Computed values

BEEF-vdW run on orthorhombic Tl3FrI4 [Cmmm, No. 65], neutral Tl on the I site (Tl_{I}) (next to 1 Fr and 5 Tl), 32-site supercell finished: net spin moment of the cell = 2.002 μB
WC run on hexagonal AgAlO2 (silver aluminium oxide) [P63/mmc, No. 194], substitutional Co impurity at the Ag site (Co_{Ag}), 1 of 8 replaced finished: net spin moment of the cell = 2 μB, largest spin moment on one atom = 1.902 μB